At the DFT-PBEsol level, C substituting for N (site 2 of 2) in β-Si3N4 (space group P63/m) (12.5% C) shows a lattice constant a of 7.705 Å, a lattice constant c of 2.949 Å, a mean distance from the doped site to its 3 nearest neighbours of 1.799 Å and a change in volume per atom of 2.654 %.